Computed values

Sc₂CuAl (#123) by SevenNet-l3i5 (machine-learned potential) -> elastic constant C44 41.33 GPa, Poisson's ratio (Hill average) 0.349
MgLaPt (#129) by MACE-MPA-0 (machine-learned potential) -> elastic constant C44 30.01 GPa, Poisson's ratio (Hill average) 0.349, longitudinal speed of sound in a polycrystal 3.204 km/s, transverse speed of sound in a polycrystal 1.542 km/s, elastic Debye temperature 179.8 K